DFT results

2H-AlN, pair made of scandium on the aluminum site and a vacancy on the nitrogen sublattice, charge -2, spin 1/2, about C1 symmetry, nucleus: Al with 4 N at 1.85 to 1.90 Å, 5.28 Å from the atom with the most spin by r2SCAN on HSE06 geometries (remark: the isotropic part lacks core polarization) => a_iso(²⁷Al) 27.9 MHz, b(²⁷Al) = (A∥ − A_iso)/2 1.56 MHz